DFT results

## aluminum acetylacetonate species Al(acac)(CH<sub>3</sub>)<sub>2</sub> on Ru(0001), acac: acetylacetonate
optB88-vdW//rev-vdW-DF2 results
remark: the same calculation in rev-vdW-DF2 missed its lab check; a pose with a barely broken bond is lower; some starts fell apart, so it may be short-lived
adsorption energy (negative if bound): -2.18 eV
formation energy (against Al(s), CH4(g), H2O(g) and H2(g)): 2.13 eV

## beta-silicon nitride, interstitial Ag (Ag<sub>i</sub>), total magnetic moment 1 μB for q = -2 and 0 μB for q = -3
r²SCAN results
remark: one charge is never the lowest (negative U); such barriers missed their lab check, and real ones can be far lower
classical capture barrier from the configuration-coordinate curves (electron capture at charge -2): 0.06 eV
Marcus capture barrier (electron capture at charge -2): 0.05 eV

## clean molybdenum (110) surface, reaction MoO2(acac)2 → C10H13MoO6* + H* (by C-H scission; MoO2(acac)2 = bis(acetylacetonato)dioxomolybdenum) at a full inhibitor layer of bis(dimethylamino)dimethylsilane (bound by SiMe2(NMe2)2 → SiC6H17N2* + ½ H2; 2.0 per nm²), 1.54 nm² slab cell, gas phase at 10 Pa
transition-state theory on optB88-vdW//r2SCAN+rVV10 results
remark: not checked against measurements; the inhibitors move aside, over an unknown barrier; with estimated vibrations
log10 of the reaction probability per collision (250 °C): -4.8

## diamond-cubic germanium in Fd-3m, substitutional Co dopant (Co<sub>Ge</sub>), using elemental reference phases for the atomic chemical potentials
rev-vdW-DF2 with HSE06 band edges results
remark: an unsure finite-size correction; not checked against measurements
formation energy with Fermi level in mid gap: 1.12 eV
most stable charge with Fermi level in mid gap: 0.00 e

## amorphous Ga-Zn oxide (Ga:Zn = 1:1), O atom (bonded to 2 Ga and 1 Zn; 2.95 Å from the defect) at an O vacancy holding two H (charge +2; as one H on metal and a hydroxyl; the missing O was bonded to 2 Ga and 2 Zn; nearest metals Ga at 1.8 Å, Zn at 2.6 Å, Zn at 2.9 Å, Ga at 3.0 Å and Zn at 3.1 Å)
LAK on r2SCAN geometries results
remark: such values missed their lab check; a learned potential made the glass
quadrupole coupling C_Q of ¹⁷O: 4.94 MHz

## amorphous InGaZnO4, Zn atom (bonded to 4 O at 1.93 to 2.05 Å), defect-free, quenched sample 7
r²SCAN results
remark: such values missed their lab check; a learned potential made the glass
quadrupole coupling C_Q of ⁶⁷Zn: 28.4 MHz
field-gradient asymmetry η: 0.24

## gaseous WF⁺, cation of: tungsten monofluoride
ωB97M-V//ωB97X-D3(BJ) results
ground-state spin multiplicity: 5

## one Bi atom on free-standing pristine monolayer 1H-WS2
RPBE on r2SCAN+rVV10 geometries results
remark: the same calculation in r2SCAN+rVV10 missed its lab check
binding energy (at its deepest site, against the free atom, positive if bound): -0.07 eV
energy relative to the free atom (at the transition state for passing through): 9.48 eV

## gaseous Zr(MeCp)(NH2)3
PBE0-D3(BJ) results
dipole moment: 0.46 D
HOMO energy: -6.51 eV
theoretical HOMO-LUMO gap: 6.21 eV
zero-point energy: 488.4 kJ/mol
standard entropy at 298 K: 482 J/(mol K)
harmonic wavenumber of the strongest infrared band: 612 cm-1

## LuPdGa2 in Cmcm, r2SCAN structure, axes a < c < b
r2SCAN + spin-orbit coupling results
ballistic conductance per area (across the (001) plane): 0.458 ×10¹⁵ S/m²
ballistic conductance per area (across the (100) plane): 0.535 ×10¹⁵ S/m²
ballistic conductance per area (across the (010) plane): 0.435 ×10¹⁵ S/m²
ballistic conductance per area (across the (110) plane): 0.520 ×10¹⁵ S/m²
ballistic conductance per area (across the (101) plane): 0.523 ×10¹⁵ S/m²
ballistic conductance per area (across the (011) plane): 0.478 ×10¹⁵ S/m²

## [Ni(HPO<sub>4</sub>)(H<sub>2</sub>O)<sub>5</sub>](aq), octahedral, triplet, ligand bound by 1 phosphoryl O, protonated at phosphoryl O; ligand, in any protonation state: phosphate
B3LYP-D4/C-PCM with 12 explicit outer waters results
mean bond length from Ni to the ligand's phosphoryl O: 2.090 Å
mean bond length from Ni to water: 2.113 Å
number of hydrogen bonds donated to the outer waters: 9
number of hydrogen bonds accepted from the outer waters: 9

## the gas-phase reaction Ti(N(CH3)2)2Cl2 → Ti(CH3NCH2)Cl2 + HN(CH3)2
transition-state theory on ωB97M-V//PBE0-D3(BJ) with Lindemann falloff results
remark: this method missed its lab check on main-group rates; the saddle lies below the separated products
log10 of the rate constant in s⁻¹ (300 °C, in 100 Pa of N2): -2.4

## short-circuited Ir/BaTiO<sub>3</sub>/Ir heterostructure (tetragonal P4mm film, all layers (001)-oriented), 17 cation planes thick, ending in BaO, fcc Ir strained to fit the film, abrupt single-domain model
TASK on r2SCAN+rVV10 geometries results
remark: the same calculation in HSE06 missed its lab check; carriers spilled into the film in r2SCAN+rVV10, so barriers and fields reflect a pinned band edge, not the interface
electron barrier (interface that the polarization points away from): -0.28 eV
electron barrier (interface that the polarization points toward): 0.97 eV
hole barrier (interface that the polarization points away from): 2.92 eV
hole barrier (interface that the polarization points toward): 1.67 eV

## clean InP(110), Cl atom (bonded to In of the surface) of the adsorbed product of the step HfCl4 → HfCl3* + Cl*, surface coverage 0.68 nm⁻²
HSE06 ΔSCF on r2SCAN+rVV10 geometries results
remark: not checked against measurements; the product may have lower forms
core-level Cl 2p3/2 binding-energy shift (relative to Cl bonded to Hf in gaseous HfCl4): -3.65 eV

## SiF2CH3 adsorbed on Si-terminated C49-TiSi2(021) (axes a < c < b)
rev-vdW-DF2 results
remark: this method missed its lab check
formation energy (against CH4(g), SiH4(g), HF(g) and H2(g)): -3.08 eV

## substitutional Se on the Pt site in freestanding 1T-PtSe<sub>2</sub> monolayer
HSE06 results
remark: such values missed their lab check
transition level above valence band (+1/0): 0.22 eV
transition level below conduction band (+1/0): 1.76 eV
transition level relative to the vacuum level (+1/0): -5.91 eV

## c-indium oxide, Sb at the In position (Sb<sub>In</sub>), substitutional site 8a, coordination number 6 with O ligands, mean bond length at the site 2.18 Å
r²SCAN results
Bader charge of the Sb atom (defect charge +2): 3.03 e

## amorphous HfO2 with 6.7 OH per nm², reaction Hf(NMe2)4 → HfC8H24N4(H)* (in which the surface's O-H bond parts, with what it took from the surface in brackets; Hf(NMe2)4 = tetrakis(dimethylamido)hafnium) at a full inhibitor layer of trimethoxy(phenyl)silane (bound by SiPh(OMe)3 + H* → SiC8H11O2* + CH4O; 2.5 per nm²), less one molecule per cell,, 1.19 nm² cell, gas at 10 Pa
transition-state theory on ωB97M-V//r2SCAN+rVV10 results
remark: not checked against measurements; one patch of a glass that a learned potential made; the reference layer relaxed to a lower form; with estimated vibrations
log10 of the rate constant of the reaction from the adsorbed state in s⁻¹ (250 °C): 4.7

## amorphous Ta2O5 with 4.7 OH per nm², MoOF4 adsorbed, 1.27 nm² cell, gas at 10 Pa
transition-state theory on ωB97M-V//r2SCAN+rVV10 results
remark: not checked against measurements; includes a surface proton's move; one patch of a glass that a learned potential made; the slab has a lower form
log10 of the equilibrium fractional coverage by the intact molecule, ignoring reactions (250 °C): 0.0

## B2 ruthenium aluminide in Pm-3m, S at the Al position (S<sub>Al</sub>)
r²SCAN results
remark: not checked against measurements
isotropic principal value of the elastic dipole (positive if it expands the crystal): -3.0 eV

## interstitial O<sub>2</sub> molecule in a-InGaZnO of composition In:Ga:Zn = 2:1:2, located by a void, where at net charge 0 it sits as triplet molecular O<sub>2</sub>, one end forming a 2.36 Å Zn–O bond and the other O free of metal bonds
r²SCAN results
remark: a learned potential made the glass; not checked against measurements, and a related check on crystals missed; one site in one model; in a larger cell the conduction band may take its electrons
effective correlation energy U: 0.23 eV

## single Sb atom on Se-deficient freestanding monolayer 1H-WSe<sub>2</sub>, one Se atom removed from the top surface, adatom binding site reached from the lower side
r2SCAN+rVV10 results
remark: this method missed its lab check
height above the sheet's mid-plane: -4.85 Å

## one adsorbed Ir atom at a B-type step (triangular microfacet) of Ir(111) with an alternating Ir–Mg step edge
transition-state theory on PBEsol with r2SCAN+rVV10's prefactor results
remark: the same calculation in r2SCAN+rVV10 missed its lab check on barriers; the adatom is metastable, as it's lower once it enters or rearranges the surface; the added element's arrangement is assumed
rate per path of hopping on the terrace (25 °C): 57000 s⁻¹
rate per path of hopping on the terrace (100 °C): 1.9e+06 s⁻¹
rate per path of hopping on the terrace (250 °C): 1.1e+08 s⁻¹
rate per path of hopping on the terrace (400 °C): 9.8e+08 s⁻¹

## BCl<sub>3</sub> on hydroxylated wurtzite-phase ZnO(0001) carrying 5.6 μ-OH groups per nm², molecular adsorption, coverage 0.92 nm⁻²
r2SCAN+rVV10 results
remark: the slab has an unscreened polarization field; at best metastable, as a reacted form is lower in r2SCAN+rVV10; a bond of the surface opens
shortest bond from adsorbate Cl to surface Zn: 2.61 Å
shortest bond from adsorbate B to surface O: 1.34 Å
largest change in B-Cl bond length on adsorption: 0.306 Å